{"formula": "AlN", "case": "Ca(Al)-Zn(Al) pair, charge +1, spin 3/2, about Cs symmetry, nucleus: N with 3 Al at 1.90 to 1.95 Å and 1 Ca at 2.22 Å, with the most spin, mean of 2 alike", "xc": "r²SCAN on HSE06 geometries", "remark": "a state with opposed spins is lower; the ground state is unsure", "¹⁴N NQCC [MHz]": 4.55, "local spin population from Voronoi analysis [electrons]": 0.673}
{"formula": "beta-Si3N4", "case": "point defect Ag(Si), charge -1, spin 1, about Cs symmetry, nucleus: N with 2 Si at 1.67 to 1.68 Å and 1 Ag at 2.08 Å, 2.08 Å from the atom with the most spin", "xc": "DD-PBE0 on HSE06 geometries", "remark": "the sign means little, as η is near 1", "¹⁴N NQCC [MHz]": -3.69}